Calculated properties

Within HSEsol, double half-Heusler Ti₂FeNiSb₂ is found to have a magnetic moment of 0.00 μB/atom.

Rh2O3 (Pbcn) (temperature: 300, grain: 20) was studied in r2SCAN meta-GGA, where its lattice thermal conductivity in its best direction at 300 K by the Boltzmann equation in r2SCAN equals 51.10 W/(m K), its mean lattice thermal conductivity with one isotope of each element at 300 K by the Boltzmann equation in r2SCAN equals 48.29 W/(m K), its share of the heat-carrying phonons' scattering that is by four-phonon collisions at 300 K by the Boltzmann equation in r2SCAN equals 1.7 %, its free path beyond which half of the heat is carried at 300 K by the Boltzmann equation in r2SCAN equals 121.6 nm, its lattice thermal conductivity along a at 300 K by the Boltzmann equation in r2SCAN equals 43.62 W/(m K) and its lattice thermal conductivity along b at 300 K by the Boltzmann equation in r2SCAN equals 51.10 W/(m K).

the nickel vanadium oxide NiV₃O₈ (P1, triclinic) was studied in r²SCAN+U, where its formation energy equals -2.15 eV/atom.

Within HSE06 hybrid DFT, Li3TaTe4 (I-42m) is found to have a theoretical least direct gap of 2.47 eV.